Simulation summary

V2CuAl [P4/mmm] by DFT-PBEsol => ΔHf -0.14 eV/atom
Sn7C [P-43m] by DFT-HSE06 (remark: doubtful: it includes the strain energy of another functional's geometry) => ΔHf 0.45 eV/atom
Rh2PdSb [I4/mmm] by DFT (LDA) => ΔHf -0.26 eV/atom
Sn2Ge3Se2S3 [Cm] by DFT-r2SCAN => ΔHf -0.25 eV/atom
TaZrC2 [R3m] by DFT-r2SCAN => ΔHf -0.67 eV/atom
Hg4Te3Se [Pm] by rVV10 => ΔHf -0.05 eV/atom
Pt2CuAs [Fm-3m] by DFT-HSE06 => ΔHf -0.17 eV/atom
CaAg2Ga4 [I4/mmm] by PET-MAD-S 1.6 (machine-learned potential) => ΔHf -0.18 eV/atom
Li2MgBrCl3 [Amm2] by DFT-r2SCAN => ΔHf -2.04 eV/atom
K2PtP2 [Cmcm] by r2SCAN+SOC => ΔHf -0.64 eV/atom
MgSc2HfO6 [R-3] by DFT-HSE06 => ΔHf -3.42 eV/atom
Sr3HgF8 [Pm-3m] by DFT-r2SCAN => ΔHf -3.59 eV/atom
Ir6Cd3Al2Ga [Cmmm] by DFT-PBEsol => ΔHf -0.28 eV/atom
AlAsS4 [I-4] by r2SCAN+D4 => ΔHf -0.59 eV/atom
Sr4Au4Bi3Sb [P-43m] by r2SCAN+SOC (remark: doubtful: it includes the strain energy of another functional's geometry) => ΔHf -0.81 eV/atom
niobium monotelluride [P-6m2] by optB88-vdW => ΔHf -0.04 eV/atom